formula  symmetry  method  result
V2NiRh9  P4/mmm  r2SCAN  atomic volume 13.3 Å3/atom
Cd4MnSe5  I-4  r2SCAN+rVV10  electron effective mass 0.15 m_e
trigonal KAgMoCl₆  P-31c  r2SCAN+U+rVV10 shifted to the HSE06 gap  long-wavelength limit of the optical refractive index n∞ 2.02; electronic contribution to the dielectric constant 4.06; optical constant n at 589 nm 1.88; long-wavelength Δn 0.261; birefringence (λ = 589 nm) 0.063; absorption threshold for vertical transitions at α = 1 μm⁻¹ 1.32 eV
cubic Fe₂PtGa  F-43m  r2SCAN  first-neighbor distance r(Fe–Fe) 2.58 angstrom; minimum Fe–Pt interatomic distance 2.58 angstrom; minimum Pt–Ga interatomic distance 2.58 angstrom
orthorhombic Cu₂Sc₂O₅  Pna2₁  r2SCAN  dE_g/dP 3.4 meV/GPa; calculated change in band gap per unit volumetric strain -0.53 eV; calculated hydrostatic deformation potential of the lowest direct gap (dE/d ln V) -0.50 eV; d ln μ/d ln V of the magnetic moment μ 0.10; bulk modulus −V(∂P/∂V) 155 GPa
IrCu2Zn6  P-3m1  r2SCAN  atomic volume 13.3 Å3/atom
SrCeCuSe2S  Cmcm  r2SCAN+rVV10  DOS-weighted average of E − E_VBM over occupied Se 4p states -3.29 eV; S 3p PDOS per atom integrated over occupied states 4.9; DOS-weighted average of E − E_VBM over occupied S 3p states -4.16 eV
tetragonal Co₄NiRhIr₂  P4/mmm  r2SCAN  average volume of cobalt atoms by Bader partitioning 10.1 Å3; average volume of nickel atoms by Bader partitioning 10.8 Å3; average volume of rhodium atoms by Bader partitioning 14.2 Å3; average volume of iridium atoms by Bader partitioning 16.9 Å3
orthorhombic EuHgSnS₄  Ama2  r2SCAN+rVV10  net magnetization 0.00 μ_B/atom
monoclinic BeAs₂  P2₁/c  r2SCAN+SOC  valence-band spin splitting 0.00 meV; coefficient α of the SOC-induced valence-band spin splitting 0.00 eV Å; energy separation of the spin-split conduction bands 0.00 meV; spin-splitting coefficient αCB 0.00 eV Å
triclinic NiIn₂Te₄  P1  r2SCAN+rVV10  atomic volume 32.0 Å3/atom
monoclinic Sc₄Cu₂Ga₅  P2/m  r2SCAN  atomic volume 17.5 Å3/atom